Relaxed structures from a DFT study of interstitial H near the interface of SiO2 on Si(111)

They can include metastable forms and reference structures, such as a clean host or a free molecule. Learned potentials proposed many of the starting structures, and made any amorphous part.

A periodic cell (H13O170Si364, charge -1), relaxed in HSE06:
547
Lattice="11.5491 13.3358 0 -11.5491 13.3358 0 -0.2515 0.7446 30.4363" pbc="T T T"
Si -2.016 16.958 0.545
Si -2.011 3.624 0.558
Si 7.59 13.545 0.647
Si -0.121 0.278 0.707
Si 0.016 6.912 0.739
Si 3.755 6.941 0.735
Si -5.96 10.341 0.7
Si -1.978 10.268 0.71
Si 1.843 10.28 0.746
Si 5.591 10.345 0.693
Si -3.925 13.544 0.694
Si -0.11 13.618 0.714
Si 0.012 20.238 0.723
Si 3.744 20.264 0.74
Si -1.983 23.591 0.663
Si 1.84 23.613 0.739
Si 1.941 3.45 0.764
Si -7.784 13.722 0.817
Si 3.774 13.73 0.809
Si 1.944 16.79 0.77
Si -5.882 16.935 0.843
Si 5.668 16.936 0.839
Si -3.942 20.193 0.842
Si -3.95 6.866 0.869
Si -3.973 9.178 1.376
Si 7.576 9.17 1.355
Si -3.903 15.807 1.414
Si 7.645 15.801 1.4
Si -0.102 2.503 1.454
Si 1.892 5.726 1.477
Si -1.948 5.809 1.479
Si -0.064 9.143 1.511
Si -7.806 9.15 1.527
Si 3.748 9.157 1.533
Si -9.712 12.517 1.464
Si -5.877 12.528 1.52
Si -1.999 12.476 1.519
Si 1.848 12.523 1.46
Si 5.668 12.526 1.525
Si 9.525 12.469 1.468
Si -0.103 15.845 1.452
Si -1.949 19.139 1.477
Si 1.882 19.061 1.488
Si -0.072 22.473 1.487
Si -5.892 19.156 1.589
Si 5.651 19.153 1.595
Si -7.736 15.839 1.772
Si 3.815 15.842 1.774
Si -0.081 2.487 3.828
Si -1.965 5.798 3.835
Si 1.875 5.772 3.845
Si -3.936 9.161 3.772
Si 7.613 9.153 3.759
Si -9.708 12.49 3.832
Si 1.852 12.493 3.831
Si 9.541 12.472 3.828
Si -3.901 15.807 3.802
Si -0.081 15.828 3.83
Si 7.647 15.801 3.789
Si -1.967 19.132 3.837
Si -0.079 22.471 3.84
Si -7.779 9.144 3.873
Si -0.069 9.137 3.858
Si 3.777 9.148 3.877
Si -5.858 12.495 3.873
Si -1.992 12.478 3.866
Si 5.692 12.491 3.875
Si 1.866 19.109 3.853
Si -5.864 19.155 3.919
Si 5.681 19.152 3.922
Si -7.759 15.82 4.059
Si 3.793 15.819 4.059
Si -3.906 4.692 4.599
Si -0.058 4.692 4.644
Si -2.013 8.036 4.597
Si 1.857 8.008 4.623
Si -5.838 8.054 4.638
Si 5.715 8.053 4.645
Si -7.788 11.375 4.643
Si -3.925 11.365 4.621
Si -0.06 11.365 4.633
Si 7.623 11.354 4.615
Si -1.99 14.706 4.632
Si 9.555 14.695 4.616
Si -3.907 18.031 4.61
Si 1.844 21.347 4.621
Si -2.016 21.369 4.6
Si -0.08 24.7 4.617
Si 3.78 4.719 4.735
Si 3.767 11.376 4.65
Si -9.725 14.694 4.668
Si -5.803 14.701 4.686
Si 1.826 14.697 4.669
Si 5.748 14.698 4.681
Si -0.062 18.03 4.655
Si 3.775 18.054 4.732
Si -3.901 4.696 6.957
Si -0.058 4.694 6.991
Si -5.831 8.043 6.989
Si -1.998 8.03 6.965
Si 1.869 8.013 6.978
Si 5.722 8.042 7.001
Si 7.637 11.347 6.979
Si -7.777 11.366 7.001
Si -3.91 11.362 6.98
Si -0.057 11.357 6.988
Si 3.782 11.364 7.01
Si -9.713 14.686 7.021
Si -5.815 14.695 7.029
Si -1.987 14.703 6.991
Si 1.841 14.688 7.022
Si 5.737 14.688 7.022
Si 9.558 14.692 6.976
Si -3.903 18.036 6.97
Si -0.061 18.033 7.005
Si -2.002 21.364 6.976
Si 1.851 21.352 6.977
Si -0.079 24.694 6.977
Si 3.788 4.707 7.062
Si 3.785 18.042 7.055
Si -0.087 0.234 7.792
Si -1.987 3.583 7.752
Si 1.855 3.58 7.788
Si -3.914 6.916 7.767
Si -0.064 6.922 7.756
Si 3.799 6.932 7.8
Si -1.984 10.249 7.764
Si 1.86 10.23 7.775
Si -5.836 10.262 7.769
Si 5.716 10.257 7.795
Si -7.764 13.59 7.787
Si -3.897 13.579 7.789
Si -0.08 13.572 7.792
Si 3.79 13.59 7.79
Si 7.652 13.564 7.779
Si -5.814 16.928 7.782
Si -1.989 16.927 7.772
Si 1.856 16.917 7.793
Si 5.735 16.922 7.762
Si -3.914 20.252 7.79
Si -0.073 20.257 7.781
Si 3.789 20.271 7.777
Si -1.991 23.579 7.786
Si 1.84 23.574 7.761
Si -1.982 3.587 10.1
Si 1.861 3.58 10.13
Si -3.908 6.916 10.13
Si -0.047 6.919 10.112
Si 3.811 6.913 10.149
Si -1.973 10.249 10.125
Si 1.87 10.212 10.132
Si -5.824 10.254 10.119
Si -7.762 13.586 10.149
Si -3.9 13.584 10.139
Si -0.075 13.565 10.143
Si 7.647 13.56 10.128
Si -5.801 16.929 10.129
Si -1.983 16.932 10.122
Si 1.866 16.918 10.135
Si 5.748 16.918 10.103
Si -0.062 20.252 10.146
Si 3.796 20.255 10.119
Si 1.834 23.559 10.116
Si -0.088 26.9 10.148
Si 5.728 10.245 10.154
Si 3.796 13.585 10.153
Si -3.911 20.25 10.157
Si -1.987 23.576 10.157
Si -0.074 2.467 10.887
Si -1.968 5.813 10.883
Si 1.877 5.802 10.907
Si -7.762 9.145 10.865
Si -3.893 9.145 10.907
Si -0.066 9.123 10.941
Si 3.81 9.125 10.935
Si -9.699 12.443 10.884
Si 1.861 12.437 10.88
Si -5.824 12.469 10.912
Si -2.001 12.461 10.945
Si 5.725 12.466 10.938
Si -7.736 15.837 10.882
Si -3.885 15.809 10.923
Si -0.07 15.802 10.883
Si 3.819 15.837 10.883
Si 7.664 15.785 10.884
Si -1.983 19.148 10.94
Si 1.88 19.141 10.913
Si 5.711 19.128 10.904
Si 9.543 12.457 10.97
Si -5.827 19.13 10.965
Si -3.9 22.468 10.964
Si -0.08 22.456 10.977
Si -0.067 2.469 13.228
Si -1.948 5.817 13.231
Si -9.708 12.423 13.226
Si 1.862 12.414 13.219
Si -0.056 15.8 13.219
Si 7.682 15.778 13.23
Si -7.723 15.866 13.222
Si 3.84 15.865 13.226
Si 3.791 22.477 13.196
Si 1.89 5.801 13.26
Si -3.881 9.145 13.265
Si -0.072 9.109 13.313
Si 3.837 9.1 13.285
Si -5.821 12.467 13.264
Si -2.019 12.467 13.308
Si 5.725 12.462 13.3
Si 9.517 12.461 13.342
Si -3.867 15.818 13.279
Si -5.824 19.129 13.336
Si -1.971 19.15 13.301
Si 1.9 19.142 13.27
Si 5.711 19.115 13.26
Si -3.896 22.447 13.334
Si -0.101 22.436 13.361
Si -9.646 14.687 13.83
Si 1.916 14.679 13.813
Si -3.864 4.677 13.927
Si -5.826 8.028 13.93
Si -0.036 4.688 14.019
Si 1.895 8.015 14.045
Si -7.755 11.346 13.994
Si -0.095 11.35 14.042
Si 3.795 11.325 14.024
Si -5.818 14.714 13.975
Si 5.736 14.72 14.011
Si -0.028 18.018 14.008
Si 1.902 21.368 14.034
Si -2.006 7.998 14.135
Si 5.755 7.998 14.147
Si -3.932 11.339 14.145
Si -1.952 14.697 14.091
Si 9.592 14.702 14.113
Si -3.875 18.03 14.099
Si -0.105 24.684 14.076
Si 7.605 11.318 14.18
Si -7.77 18.053 14.166
Si 3.796 18.054 14.174
Si -2.024 21.317 14.243
Si 1.978 14.644 16.089
Si -9.606 14.656 16.11
Si -5.803 8.03 16.243
Si 7.719 17.975 16.24
Si -7.779 11.319 16.332
Si -5.833 14.692 16.297
Si 0.023 18.019 16.34
Si -0.002 4.697 16.367
Si 1.948 7.992 16.388
Si -0.132 11.314 16.393
Si 3.79 11.289 16.363
Si 5.742 14.729 16.35
Si 1.942 21.37 16.377
Si -0.173 24.667 16.432
Si -2.023 7.931 16.538
Si 5.97 7.85 16.5
Si -1.888 14.664 16.466
Si 9.624 14.72 16.504
Si -3.83 17.919 16.451
Si -3.963 11.32 16.552
Si 7.542 11.279 16.585
Si -7.776 18.063 16.587
Si 3.812 18.073 16.617
Si -2.068 21.197 16.67
Si -7.735 13.548 17.001
Si 3.84 13.538 17.008
Si 0.122 13.565 17.012
Si 1.836 3.433 17.125
Si -4.052 6.774 17.142
Si 1.808 10.23 17.053
Si -11.46 13.595 17.05
Si -3.92 13.623 17.11
Si 7.63 13.592 17.123
Si 1.869 16.762 17.096
Si 5.828 16.964 17.149
Si 0.044 20.248 17.123
Si 1.801 23.612 17.063
Si -1.91 3.66 17.233
Si 0.019 6.912 17.178
Si -5.933 10.155 17.228
Si -5.824 16.875 17.152
Si -1.848 16.899 17.215
Si 3.935 7.041 17.309
Si 5.58 10.037 17.271
Si -2.032 10.162 17.291
Si 3.909 20.405 17.3
Si -2.066 23.468 17.322
Si -3.749 19.774 17.878
H -7.774 13.592 18.482
H 3.771 13.603 18.486
O -10.975 13.783 18.626
O 0.582 13.757 18.592
O 1.526 2.993 18.705
O -4.599 6.458 18.692
O 1.665 10.286 18.682
O -4.147 13.844 18.728
O 7.415 13.795 18.742
O 1.603 16.296 18.671
O 1.752 23.733 18.694
O -5.852 16.9 18.806
O 6.159 17.213 18.758
O -1.803 3.907 18.871
O 4.007 7.459 18.932
O 5.205 9.835 18.896
O -6.176 9.884 18.856
O -2.004 10.017 18.946
O -1.643 17.068 18.858
O -5.071 19.44 18.909
O 4.209 20.853 18.889
O -2.074 23.412 18.981
O -2.635 19.428 19.158
Si 0.736 20.114 19.341
H 2.078 19.488 19.392
Si 0.187 6.85 19.521
Si 1.22 14.949 19.48
Si -10.347 14.972 19.526
Si 6.588 18.51 19.639
Si -6.912 8.792 19.828
Si -5.419 18.118 19.797
H 1.237 5.898 19.945
Si 4.476 8.726 19.856
Si -1.666 18.349 19.879
O -1.276 6.274 20.033
O 0.846 21.617 19.991
O 0.572 8.335 20.117
Si 1.594 9.608 20.132
O -3.624 11.696 20.106
Si -3.552 13.305 20.109
Si 8.009 13.33 20.146
Si 1.735 22.965 20.105
Si -2.003 4.823 20.204
O 2.528 14.39 20.247
O -0.259 19.116 20.15
O 7.899 11.732 20.284
O -2.027 13.788 20.259
O 9.553 13.764 20.256
O -9.009 14.46 20.268
Si -2.649 10.436 20.366
Si -2.704 23.764 20.419
O -3.597 4.905 20.46
O 3.275 22.68 20.499
O 3.107 9.241 20.557
O 0.114 15.277 20.601
H -4.271 17.645 20.574
O 0.116 1.898 20.689
O 5.337 18.731 20.66
O -6.655 18.39 20.834
O -3.627 22.601 21.043
O -5.944 8.512 21.119
O 5.474 8.453 21.124
O -3.505 9.266 21.068
O 1.082 10.756 21.14
O 1.114 23.984 21.181
O -4.373 13.892 21.336
O 7.218 14.067 21.312
Si -0.948 14.309 21.331
O -1.512 10.821 21.422
Si 10.62 14.209 21.373
O -1.956 17.726 21.373
O -1.382 4.164 21.527
O 4.731 14.805 21.538
O -1.51 24.021 21.459
O -6.809 14.801 21.563
Si 3.133 14.841 21.662
Si -8.406 14.851 21.703
O -0.198 13.008 21.93
O -0.172 26.224 21.902
Si 6.65 9.114 22.031
Si -0.125 11.392 21.981
O 2.639 16.342 22.016
Si -0.119 24.613 21.99
Si -4.781 9.167 22.056
O -8.895 16.336 22.146
Si 6.025 14.289 22.336
Si 5.2 18.868 22.267
Si -5.53 14.251 22.36
O -1.612 15.285 22.443
Si -6.564 18.713 22.409
O 1.525 20.454 22.509
O -5.196 10.618 22.638
O 9.922 15.077 22.556
Si -1.312 16.884 22.604
O -5.068 19.293 22.642
O -4.894 6.076 22.682
O 1.273 6.935 22.657
O 6.209 10.522 22.689
Si -1.179 3.281 22.849
O 2.609 13.855 22.842
O 0.272 17.092 22.77
O 3.984 19.827 22.77
H 0.632 20.651 22.788
O 3.816 6.405 22.869
O -8.91 13.814 22.851
H 0.559 7.456 23.021
O 5.645 12.955 23.11
O 5.086 17.46 23.053
O -5.957 12.982 23.23
O 0.341 3.235 23.302
Si 1.769 16.857 23.284
O -4.394 8.387 23.442
O 6.521 15.341 23.44
O -4.966 15.359 23.374
O -6.597 17.403 23.363
O -4.461 21.62 23.361
Si 1.905 3.373 23.541
O 0.052 10.902 23.499
O 0.041 24.18 23.524
Si 2.555 19.778 23.553
Si 2.404 6.368 23.665
Si -5.502 11.594 23.878
Si 6.002 11.597 23.861
O 2.289 18.235 23.883
Si -4.596 20.13 23.938
Si -4.506 6.881 24.009
O -1.897 17.374 24.023
O -1.945 3.941 24.094
O 2.193 4.836 24.082
Si 5.921 16.637 24.156
Si -5.583 16.535 24.265
Si -9.272 14.067 24.416
Si 2.112 14.169 24.356
O 1.966 15.774 24.479
O -3.122 6.294 24.636
O 0.636 13.608 24.628
O -3.193 19.606 24.57
O -10.789 13.628 24.692
O -9.169 15.655 24.673
O -6.728 11.084 24.79
O 4.745 11.277 24.811
O 7.291 11.778 24.843
O 7.159 17.397 24.837
Si 0.688 10.662 24.949
O -4.235 11.816 24.878
H 9.865 13.113 24.863
H -1.811 13.192 24.922
O -4.338 17.334 24.876
Si 0.725 23.919 24.945
O 2.304 24.217 24.948
O 2.249 11.025 25.032
Si -2.918 18.065 25.033
O -5.789 19.935 25.034
O 2.37 20.477 25.016
Si -2.942 4.724 25.06
O 2.298 7.157 25.077
O 5.812 19.973 25.055
O 0.578 9.095 25.279
O 0.58 22.362 25.289
O -8.239 13.257 25.353
O 3.171 13.453 25.36
O 4.91 16.261 25.361
O -6.433 15.993 25.523
Si -8.006 11.674 25.579
Si 3.479 11.875 25.609
Si -0.533 13.106 25.626
Si -0.438 26.404 25.625
O -0.118 11.578 26.004
O 0.003 24.885 26.019
Si 1.403 7.993 26.118
Si 1.457 21.269 26.086
Si 7.512 11.998 26.435
Si -4.066 12.026 26.476
O -2.464 4.624 26.604
O -2.405 17.968 26.569
Si -5.863 19.621 26.62
Si 5.721 19.627 26.638
O 7.514 13.562 26.831
O 8.908 11.306 26.884
O -4.141 13.587 26.878
Si 5.051 16.622 26.93
O 0.32 20.472 26.949
O 0.256 7.194 26.953
O -2.664 11.372 26.955
O 10.944 13.946 26.96
O -0.597 13.991 26.962
Si -6.46 16.569 27.029
O -5.843 18.064 27.027
O 5.772 18.069 27.049
O 4.339 6.878 27.245
O -4.534 7.058 27.179
O 2.39 8.623 27.234
O -7.811 11.453 27.173
O 3.75 11.652 27.195
O -4.538 20.342 27.156
O 2.441 21.92 27.2
O -5.226 11.258 27.259
O 6.337 11.299 27.261
O 4.346 20.158 27.258
O -7.938 16.629 27.639
O 3.616 16.678 27.638
O 5.899 15.476 27.672
O -0.63 3.131 27.803
O -0.973 9.42 27.811
O -3.04 15.746 27.774
O 8.463 15.755 27.842
O -0.597 16.498 27.834
O -0.951 22.71 27.779
Si -2.136 3.704 27.896
O -10.002 15.089 27.942
O -5.606 15.56 27.947
Si -2.113 17.05 27.875
Si 3.721 8.142 28.013
O -6.697 9.241 28.048
O 4.795 9.333 27.966
Si -6.565 10.844 28.012
Si 4.97 10.931 27.991
Si -4.238 14.72 28.024
Si 7.275 14.698 27.953
O 1.569 15.104 27.95
Si 3.734 21.422 28.029
Si -0.05 1.64 28.053
O -2.124 7.091 28.137
Si -0.695 7.837 28.096
Si -2.288 10.32 28.119
Si -0.029 15 28.067
O -2.103 20.388 28.074
Si -0.667 21.126 28.061
Si -2.274 23.607 28.068
O -3.513 22.569 28.208
Si -3.62 7.669 28.32
O -3.524 9.278 28.269
Si -3.601 20.961 28.276
Si -8.889 15.945 28.732
Si 2.681 15.971 28.732
O -2.314 4.438 29.334
O -2.343 17.763 29.319
O 7.255 14.085 29.445
O -0.475 1.071 29.501
O -0.012 7.658 29.541
O 3.412 7.726 29.53
O -2.107 11.121 29.503
O -6.495 11.363 29.531
O 5.053 11.385 29.529
O -4.142 14.071 29.494
O -0.458 14.412 29.508
O -0.021 20.956 29.525
O 3.37 21.007 29.534
O -2.115 24.418 29.453
O 1.96 3.79 29.611
O 3.512 14.915 29.647
O 1.972 17.141 29.617
O -4.313 7.262 29.7
H 1.606 10.985 29.691
O -8.072 14.885 29.652
O -4.275 20.575 29.674
H 1.61 24.326 29.683
H -6.294 17.7 29.801
H 5.254 17.697 29.796
